Simulation summary

NiAl(001)/PbTiO3(001)/NiAl(001) capacitor (P4mm film, Ni-terminated electrodes) under short-circuit boundary conditions, 16 cation planes thick, TiO2 bottom and PbO top terminations, NiAl electrodes in the CsCl structure coherently strained to the film, atomically sharp monodomain model, upward polarization (toward the top interface), layer index counted from the interface P points away from by r2SCAN+rVV10 (remark: not checked against measurements) => out-of-plane polar off-centering of cations relative to anions in cation plane 13 0.31 angstrom, out-of-plane polar off-centering of cations relative to anions in cation plane 14 0.42 angstrom, out-of-plane polar off-centering of cations relative to anions in cation plane 15 0.33 angstrom, out-of-plane polar off-centering of cations relative to anions in cation plane 16 0.37 angstrom
interstitial hydrogen in amorphous indium tungsten oxide (In:W = 14:1), mean of the samples by HISS + transition-state theory with r2SCAN prefactors (remark: a learned potential made the glass; the activation energy is too high, to judge by measurements on In-Ga-Zn oxides) => lg(D / cm² s⁻¹) at 100 °C for q = +1 -19.6, lg(D / cm² s⁻¹) at 200 °C for q = +1 -15.8, lg(D / cm² s⁻¹) at 300 °C for q = +1 -13.3, lg(D / cm² s⁻¹) at 400 °C for q = +1 -11.5
amorphous SiO2 with 4.1 OH per nm², reaction O-H* + O-VCl3* → (O)2VCl2* + HCl (later ligand exchange; following O-H* + VCl4 → O-VCl3* + HCl; the grafted V is bonded to one O and one OH of the surface), 1.45 nm² cell by RPBE//r2SCAN+rVV10 (remark: not checked against measurements; one patch of a glass that a learned potential made) => reaction energy ΔE_r to the isolated products 0.16 eV, ΔE(ads. products), pre-desorption reaction energy 0.29 eV, desorption energy of the volatile product -0.14 eV
Hf(C2O4)(OH)(H2O)4⁺ (aq), pentagonal bipyramidal, singlet, ligand bound by 2 carboxyl O; ligand, in any protonation state: oxalate by ωB97M-V/SMD//B3LYP-D4 with 12 explicit outer waters => net IAO charge on the outer-sphere waters 0.53 e
4H-CSi in No. 186, Ga_Si-H_i complex, 4H phase, q = 0, Si lattice site with 4 Si–C distances of 1.89–1.90 Å by DFT-r2SCAN => Bader atomic charge at a single C site (distance to defect centre: 1.7 Å) -2.04 e, Bader atomic charge at a single C site (distance to defect centre: 1.9 Å) -2.51 e, C Bader charge (mean of 2 atoms, 2.4 Å from defect centre) -2.51 e, Si Bader charge (mean of 2 atoms, 2.8 Å from defect centre) 2.79 e, Si Bader charge (mean of 3 atoms, 2.9 Å from defect centre) 2.77 e, C Bader charge (mean of 2 atoms, 3.2 Å from defect centre) -2.76 e
GaP, S_P-H_i complex, ground-state structure at each charge state q by DD-r2SCAN (remark: not checked against measurements) => lowest eigenvalue of the elastic dipole tensor in charge state 0 (positive for lattice expansion) 2.7 eV, second-largest principal component of the elastic dipole tensor for charge state 0 (positive if the defect expands the lattice) 2.7 eV, maximum eigenvalue of the elastic dipole tensor P_ij for q = 0 (positive = expansive) 5.1 eV
rutile SnO2 in P42/mnm, Al on Sn's site next to Ga on Sn's site, charge -1, spin 1/2, about Cs symmetry, nucleus: Al with 6 O at 1.87 to 2.09 Å, part of the defect, 2.09 Å from the atom with the most spin by r2SCAN on HSE06 geometries => aluminum-27 nuclear quadrupole coupling eQV_zz/h -2.85 MHz, spin-up minus spin-down electron count in the atom's Voronoi cell -0.008 electrons
non-crystalline Ga-Zn oxide of metal composition Ga:Zn = 1:1, Ga atom (with a share of the trapped electrons; neighbours O at 1.87, 1.92 and 1.93 Å; nearest metal Ga at 2.64 Å; 1.58 Å from the defect) at an O vacancy (charge 0; the missing O was bonded to 3 Ga; nearest metals Ga at 1.6 Å, Ga at 1.7 Å, Ga at 2.4 Å, Zn at 3.0 Å and Zn at 3.4 Å) by r2SCAN ΔSCF (remark: not checked against measurements; a learned potential made the glass) => Ga 2p binding energy relative to the average for gallium in the defect-free film -0.21 eV
bare monoclinic HfO2 (-111) slab, band of the symmetric Si-C stretch of CH3 bonded to Si (one mode per cell) at the reacting site after the step SiMe3Cl → SiMe3* + Cl*, cell covering 1.3 square nanometres by DFT-PBEsol (remark: not checked against measurements; the product may have lower forms) => infrared intensity per cell for polarization perpendicular to the surface 0.5 km/mol
OH on an AlN(10-10) slab terminated by one NH2 per top Al atom and one H per top N atom, molecular adsorption, coverage 1.08 nm⁻² by r2SCAN+rVV10 => total Bader charge summed over the adsorbate atoms, net of nuclear charge -0.77 e, shift in the local vacuum level above the surface upon adsorption 0.04 eV, unsigned net spin moment of the adsorbate by Hirshfeld population analysis 0.00 μB
an O vacancy near the interface of HfO2 on In-terminated InP(001), 3.3 Å into the amorphous HfO2 from interface 1, the upper cation-terminated (001) face of InP against HfO2, at a site bonded to 4 Hf, Fermi level at the VBM of InP, against O2 molecules by HISS (remark: one site in one model; not converged with the cell's size; a lower structure may be missing; not checked against measurements) => formation energy of the +2 charge state -0.81 eV
cubic BN in No. 216, Si_B-H_i complex, charge +1, spin 1/2, about C3v symmetry, nucleus: H with 3 B at 1.60 Å, 1 Si at 1.63 Å and 3 N at 1.79 Å, part of the defect and with the most spin by r2SCAN on HSE06 geometries (remark: this charge is never the stable one) => ¹H Fermi contact coupling 1227 MHz, ¹H anisotropic hyperfine constant b (A∥ = a + 2b) 11.6 MHz, spin-up minus spin-down electron count in the atom's Voronoi cell 0.465 electrons